When the band of the O-H stretch of hydrogen-bonded OH bonded to La and Si (the higher in wavenumber of 2 such; one mode per cell) at the reacting site before the step La-O-H* + Hf(NMe2)4 → La-O-Hf(NMe2)3* + HNMe2 (earlier: LaCp3 binds at O-H and loses Cp as CpH, then H2O replaces the grafted group's Cp with OH, releasing CpH (twice)) on α-cristobalite SiO2(101) with 4.9 single silanols per nm² (1.6 nm² cell) is calculated with rev-vdW-DF2 (remark: not checked against measurements; other bonds also changed, which the equation doesn't show), the IIR per cell (E ⊥ surface) is 400 km/mol.